Simulation summary

Within DFT-r2SCAN, the V_Ti–C complex in NTi (space group Fm-3m) (C coordinated to 1 N, host N in off-lattice positions) is found to have a nearest C–N separation of 1.30 Å, a C–vacancy distance (vacancy on the nearest ideal N site) of 0.34 Å and a separation between the carbon atom and the closest vacant titanium lattice site of 2.5 Å.